Simulation summary

When Sn at the Si position (next to 4 Ge, 1 Mo, 1 Si and 4 W) in WMoGeSi3 [P4mm, tetragonal] (1 out of 12) is calculated with DFT-r2SCAN, the density of states N(E) averaged over approximately E_F ± 0.4 eV is 0.136 states/eV per atom.
We ran rev-vdW-DF2 on vanadium at the W position (site 2 of 2) in TaW3Mo4 [Pmmm, orthorhombic] (1 out of 12) and found that its density of states N(E) averaged over approximately E_F ± 0.4 eV is 0.484 states/eV per atom.
We ran DFT-HSE06 on Ti3Ru2 [P4/mmm, tetragonal] and found that its density of states N(E) averaged over approximately E_F ± 0.4 eV is 0.401 states/eV per atom.
When Y2IrNi [P4/mmm, tetragonal] is calculated with DFT (LDA), the density of states N(E) averaged over approximately E_F ± 0.4 eV is 0.552 states/eV per atom.